DFT results

(100)-oriented Ni2 Si2 Y1 surface [No. 139], slab thickness = 3.9 Å by PBEsol → workfunction 4.3 eV
VO₂(B) [No. 12], (001) surface, slab thickness = 12.3 Å by PBE → workfunction 4.7 eV; vs lab value: VO2 (P21/c): work function 4.81 eV
ZrWC2 [P-6m2], (11-20) surface, 6.2 Å film by PBEsol → workfunction 3.8 eV
(010)-oriented As1 Ni2 P1 surface [No. 12], slab thickness = 7.0 Å by RPBE → workfunction 4.5 eV
Ni1 Y1, slab cut parallel to the (001) plane, approx. thickness 11 Å, Cr instead of the outermost Ni by r²SCAN → workfunction 3.2 eV
(100)-oriented Ag1 Cu2 Sn1 surface [No. 31], slab thickness = 6.7 Å by PBEsol → workfunction 4.6 eV
(001)-oriented B20 OsSi surface, slab thickness = 7.1 Å by PBEsol → workfunction 4.9 eV
(110)-oriented Mo1 N1 Ti1 surface [No. 109], slab thickness = 7.4 Å by optB88-vdW → workfunction 3.7 eV